Calculated properties

## surface step Si3H8(ads) → SiH3SiH2(ads) + SiH3(ads) on Co/Si-terminated CoSi(100) with a preadsorbed Cp coverage of 1.9 nm⁻², periodic surface cell of 1.56 square nanometres
harmonic transition-state theory on RPBE//rev-vdW-DF2 results
remark: an adsorbate has partly split; an adsorbed state may be short-lived; it may split as it lands
log10 of the forward rate coefficient in s⁻¹ at 200 °C: 9.7
log10 of the forward rate coefficient in s⁻¹ at 300 °C: 10.3
log10 of the forward rate coefficient in s⁻¹ at 400 °C: 10.7

## H elimination from adsorbed SiHCl3 to adsorbed SiCl3 on Si-terminated IrSi(011) (lattice axes b < a < c) carrying 7.6 Cl/nm², periodic surface cell of 1.57 square nanometres
harmonic transition-state theory on optB88-vdW//rev-vdW-DF2 results
remark: the same calculation in rev-vdW-DF2 missed its lab check on clean surfaces' barriers; the layer rearranges into a higher form than its reference, and a lower one may exist; may be too fast, as any rise to the separated fragments isn't counted
log10 of the forward rate coefficient in s⁻¹ at 200 °C: -3.7
log10 of the forward rate coefficient in s⁻¹ at 300 °C: -1.1
log10 of the forward rate coefficient in s⁻¹ at 400 °C: 0.7
log10 of the reactive sticking probability at 300 °C, assuming no blocking by the layer: -13.5

## the reaction Al(CH3)2Cl* → Al(CH3)Cl* + CH3* on Al-terminated γ-TiAl(110) precovered with 4.4 N(CH3)2 per nm², 1.37 nm² cell
harmonic transition-state theory on RPBE//rev-vdW-DF2 results
remark: may be too fast, as any rise to the separated fragments isn't counted; the reactant is unbound in this method, so this means little
log10 of the forward rate coefficient in s⁻¹ at 200 °C: -18.9
log10 of the forward rate coefficient in s⁻¹ at 300 °C: -13.9
log10 of the forward rate coefficient in s⁻¹ at 400 °C: -10.5

## surface reaction Ni(tmeda)Cl2(a) + AlI3(a) → Ni(tmeda)Cl(a) + AlClI3(a) on a slab of Al-terminated Ni2Al3(10-11), tmeda: tetramethylethylenediamine
harmonic transition-state theory on r²SCAN+rVV10//rev-vdW-DF2 results
remark: the same calculation in rev-vdW-DF2 missed its lab check on barriers; further bonds break past the saddle
common logarithm of the rate constant of the forward reaction in s⁻¹ per site, at 200 °C and unit coverages: 8.8
common logarithm of the rate constant of the forward reaction in s⁻¹ per site, at 300 °C and unit coverages: 9.5
common logarithm of the rate constant of the forward reaction in s⁻¹ per site, at 400 °C and unit coverages: 10.0

## reaction Ir(Me-amd)(CO)2* → Ir(Me-amd)(CO)* + CO* on Ir(111) precovered with 5.6 NH per nm², 1.61 nm² cell, Me-amd: N,N'-dimethylacetamidinate
harmonic transition-state theory on optB88-vdW//rev-vdW-DF2 results
remark: the same calculation in rev-vdW-DF2 missed its lab check on clean surfaces' barriers; the layer has a lower arrangement that the search missed; the saddle has no imaginary mode on a rigid slab; the layer rearranges into a higher form than its reference, and a lower one may exist; the search may have missed a lower arrangement of the layer; may be too fast, as any rise to the separated fragments isn't counted
log10 of the forward rate coefficient in s⁻¹ at 200 °C: 6.3
log10 of the forward rate coefficient in s⁻¹ at 300 °C: 7.5
log10 of the forward rate coefficient in s⁻¹ at 400 °C: 8.3
log10 of the reactive sticking probability at 300 °C, assuming no blocking by the layer: 0.0

## dissociation of adsorbed CHCHCHCHC into adsorbed CHCHC and C2H2 on Si/Ti-terminated C54-TiSi2(131) (axis setting a < b < c)
harmonic transition-state theory on RPBE//rev-vdW-DF2 results
remark: the barrier may be too low, as DFT didn't follow the whole path
log10 of the forward rate coefficient in s⁻¹ at 200 °C: 0.0
log10 of the forward rate coefficient in s⁻¹ at 300 °C: 2.3
log10 of the forward rate coefficient in s⁻¹ at 400 °C: 3.9
log10 of the reverse rate constant in s⁻¹ at 300 °C, per site at unit coverages: 0.2

## SiBrCl* dissociation into SiCl* + Br* on ScSi(010) (Sc/Si termination, c < a < b setting)
harmonic transition-state theory on RPBE//rev-vdW-DF2 results
remark: the saddle is mainly another motion than the bond's breaking
log10 of the forward rate coefficient in s⁻¹ at 200 °C: 12.2
log10 of the forward rate coefficient in s⁻¹ at 300 °C: 12.2
log10 of the forward rate coefficient in s⁻¹ at 400 °C: 12.2

## reaction Hf(NH3)CpCl3* → Hf(NH3)CpCl2* + Cl* on Hf/N-terminated HfN(100)
harmonic transition-state theory on RPBE//rev-vdW-DF2 results
remark: an adsorbate's ring lies on the surface, and has nearly left its metal
log10 of the forward rate coefficient in s⁻¹ at 200 °C: 5.7
log10 of the forward rate coefficient in s⁻¹ at 300 °C: 6.8
log10 of the forward rate coefficient in s⁻¹ at 400 °C: 7.6

## dissociation of adsorbed HCHO into HCO* and H* on Rh(111) bearing 1.3 hexafluoroacetylacetonate per nm², 1.57 nm² cell, hfac: hexafluoroacetylacetonate
harmonic transition-state theory on optB88-vdW//rev-vdW-DF2 results
remark: the same calculation in rev-vdW-DF2 missed its lab check on clean surfaces' barriers
log10 of the forward rate coefficient in s⁻¹ at 200 °C: 12.1
log10 of the forward rate coefficient in s⁻¹ at 300 °C: 12.3
log10 of the forward rate coefficient in s⁻¹ at 400 °C: 12.5
log10 of the reverse rate constant in s⁻¹ at 300 °C, per site at unit coverages: 7.6

## hydrogen transfer from adsorbed Ta(NH2)I5 to the N-terminated ε-TaN(10-11) surface to form adsorbed Ta(NH)I5
harmonic transition-state theory on r²SCAN+rVV10//rev-vdW-DF2 results
remark: the same calculation in rev-vdW-DF2 missed its lab check on barriers; only an estimate, as no saddle converged
log10 of the forward rate coefficient in s⁻¹ at 200 °C: 9.8
log10 of the forward rate coefficient in s⁻¹ at 300 °C: 10.3
log10 of the forward rate coefficient in s⁻¹ at 400 °C: 10.6

## the reaction MoO2(acac)2* → MoO2(acac)* + acac* on Mo(321) precovered with 5.4 CO per nm², 1.67 nm² cell, acac: acetylacetonate
harmonic transition-state theory on r²SCAN+rVV10//rev-vdW-DF2 results
remark: the same calculation in rev-vdW-DF2 missed its lab check on clean surfaces' barriers; the surface itself rearranges; the layer rearranges into a higher form than its reference, and a lower one may exist; DFT didn't follow the whole path; may be too fast, as any rise to the separated fragments isn't counted
log10 of the forward rate coefficient in s⁻¹ at 200 °C: 5.3
log10 of the forward rate coefficient in s⁻¹ at 300 °C: 6.7
log10 of the forward rate coefficient in s⁻¹ at 400 °C: 7.6
log10 of the reactive sticking probability at 300 °C, assuming no blocking by the layer: 0.0

## the reaction Al(CH3)Cl2* → AlCl2* + CH3* on Al/Cu-terminated θ-CuAl2(101)
harmonic transition-state theory on r²SCAN+rVV10//rev-vdW-DF2 results
remark: the same calculation in rev-vdW-DF2 missed its lab check on barriers
log10 of the forward rate coefficient in s⁻¹ at 200 °C: 6.2
log10 of the forward rate coefficient in s⁻¹ at 300 °C: 7.3
log10 of the forward rate coefficient in s⁻¹ at 400 °C: 8.0
log10 of the reverse rate constant in s⁻¹ at 300 °C, per site at unit coverages: 8.4
reactive sticking coefficient at 300 °C (log10): 0.0